| Formula | Case | Method | Remark | Hafnium-177 hyperfine interaction tensor eigenvalue closest to zero [MHz] | Hafnium-177 hyperfine interaction tensor eigenvalue with the middle absolute value [MHz] | Largest-magnitude principal value of the ¹⁷⁷Hf hyperfine tensor [MHz] |
|---|---|---|---|---|---|---|
| baddeleyite-type hafnium dioxide | C–S defect pair (C_O–S_O), charge -1, spin 1/2, on the O site with 4 Hf at a mean 2.20 Å and the O site with 3 Hf at a mean 2.08 Å, about C1 symmetry, nucleus: Hf with 6 O at 2.09 to 2.21 Å and 1 S at 2.42 Å, 4.55 Å from the atom with the most spin | hybrid DFT (HSE06) | this charge is never the stable one; the isotropic part lacks core polarization | 65.7 | 67.3 | 82.7 |